First-principles data

| Formula | Method | Remark | Result |
|---|---|---|---|
| a-HfO2 with a Sb3Y metal gate | r2SCAN with HSE06 band edges | a learned potential made the glass; doubtful | Schottky barrier Φ_p 3.98 eV |
| a-ZrO2 with a Co3Cd metal gate | r2SCAN with HSE06 band edges | a learned potential made the glass; doubtful | Schottky barrier Φ_p 3.88 eV |
| a-SiO2 with a Zr3In metal gate | r2SCAN with HSE06 band edges | a learned potential made the glass; doubtful | Schottky barrier Φ_p 5.36 eV |
| InRu on amorphous SiO2 | r2SCAN with HSE06 band edges | a learned potential made the glass; doubtful | Schottky barrier Φ_p 5.22 eV |
| a-B0.5Hf0.5O1.27N0.32 gate dielectric on GaN | r2SCAN with hybrid band edges | a learned potential made the glass | valence-edge offset (barrier for holes) 0.448 eV |
| a-Ga0.8Y0.2O1.5 gate dielectric on GaN | r2SCAN with hybrid band edges | a learned potential made the glass | valence-edge offset (barrier for holes) 1.03 eV |
| a-SiO2 with a Ga3La metal gate | r2SCAN with HSE06 band edges | a learned potential made the glass; doubtful | Schottky barrier Φ_p 5.86 eV |
| a-ZrO2 with an Al3Ca metal gate | r2SCAN with HSE06 band edges | a learned potential made the glass; doubtful | Schottky barrier Φ_p 4.34 eV |
| cubic ScPt3(110) on a tetragonal Pb2ZrTiO6(100) [perovskite (110)] substrate, fit 3 | r2SCAN+rVV10 with HSE06 band edges | this method failed a lab check: a barrier's change between two metals on one substrate | Schottky barrier Φ_p 1.98 eV |
| a-HfO2 with a NbPt metal gate | r2SCAN with HSE06 band edges | a learned potential made the glass; doubtful | Schottky barrier Φ_p 3.82 eV |
| a-Zr0.6Al0.4O1.54N0.17 gate dielectric on GaN | r2SCAN with hybrid band edges | a learned potential made the glass | valence-edge offset (barrier for holes) 0.642 eV |
| a-Be0.7Si0.3O1.3 gate dielectric on GaN | r2SCAN with hybrid band edges | a learned potential made the glass | valence-edge offset (barrier for holes) 1.67 eV |
| I41/amd YSi2(101) on R-3m Bi2GeTe4(0001) | r2SCAN+rVV10 with HSE06 band edges | this method failed a lab check: a barrier's change between two metals on one substrate | Schottky barrier Φ_p 0.689 eV |
| a-SiO2 with a FeW metal gate | r2SCAN with HSE06 band edges | a learned potential made the glass; doubtful | Schottky barrier Φ_p 5.01 eV |
| a-Al2O3 with an Os3Hf metal gate | r2SCAN with HSE06 band edges | a learned potential made the glass; doubtful | Schottky barrier Φ_p 4.36 eV |
| Zn3La on amorphous SiO2 | r2SCAN with HSE06 band edges | a learned potential made the glass; doubtful | Schottky barrier Φ_p 5.98 eV |
| a-ZrO2 with a Ti3Co metal gate | r2SCAN with HSE06 band edges | a learned potential made the glass; doubtful | Schottky barrier Φ_p 4.21 eV |
| a-P0.6Al0.4O2.1 gate dielectric on GaN | r2SCAN with hybrid band edges | a learned potential made the glass | valence-edge offset (barrier for holes) 2.37 eV |
| a-Al2O3 with a BiCd metal gate | r2SCAN with HSE06 band edges | a learned potential made the glass; doubtful | Schottky barrier Φ_p 4.28 eV |
| amorphous Al0.7Ta0.3O1.8 on GaN | r2SCAN with hybrid band edges | a learned potential made the glass | valence-edge offset (barrier for holes) 1.29 eV |
| Sc3Mg on amorphous Al2O3 | r2SCAN with HSE06 band edges | a learned potential made the glass; doubtful | Schottky barrier Φ_p 4.96 eV |
| a-HfSiO4 with a Pt3Cr metal gate | r2SCAN with HSE06 band edges | a learned potential made the glass; doubtful | Schottky barrier Φ_p 3.62 eV |
| monolayer BiOCl contacted by ZrN(100) | r2SCAN+rVV10 with HSE06 band edges | this method failed a lab check: a barrier's change between two contacts, against spectra | Schottky barrier Φ_p 4.30 eV |
| a-HfO2 with a Fe metal gate | r2SCAN with HSE06 band edges | a learned potential made the glass; doubtful | Schottky barrier Φ_p 3.72 eV |
| a-Sc0.9Ta0.1O1.6 gate dielectric on 4H-SiC | r2SCAN with hybrid band edges | a learned potential made the glass | valence-edge offset (barrier for holes) 2.19 eV |
| a-ZrO2 with a PbSn metal gate | r2SCAN with HSE06 band edges | a learned potential made the glass; doubtful | Schottky barrier Φ_p 3.61 eV |
| a-Nb0.9Si0.1O2.45 gate dielectric on 4H-SiC | r2SCAN with hybrid band edges | a learned potential made the glass | valence-edge offset (barrier for holes) 2.51 eV |
| amorphous HfTiO4 on GaN | r2SCAN with hybrid band edges | a learned potential made the glass | valence-edge offset (barrier for holes) 0.825 eV |
| a-Al2O3 with a Cr metal gate | r2SCAN with HSE06 band edges | a learned potential made the glass; doubtful | Schottky barrier Φ_p 4.18 eV |
| MoSi on amorphous HfO2 | r2SCAN with HSE06 band edges | a learned potential made the glass; doubtful | Schottky barrier Φ_p 3.83 eV |
| Ti3Pd on amorphous Al2O3 | r2SCAN with HSE06 band edges | a learned potential made the glass; doubtful | Schottky barrier Φ_p 4.54 eV |
| rhombohedral Ti8C5(0001) on a rhombohedral Bi2Se3(0001) substrate | r2SCAN+rVV10 with HSE06 band edges | this method failed a lab check: a barrier's change between two metals on one substrate | Schottky barrier Φ_p 1.09 eV |